baddeleyite-type HfO$_2$, $\mathrm{O_{i}}$-$\mathrm{Sn_{Hf}}$ pair, charge state -1, total spin 1/2, approximate point group C1 | PBEsol on HSE06 geometries (remark: this charge is never the stable one) | net unpaired spin on all hafnium atoms combined -0.02 electrons | net unpaired spin on all oxygen atoms combined 1.02 electrons | net unpaired spin on all tin atoms combined 0.00 electrons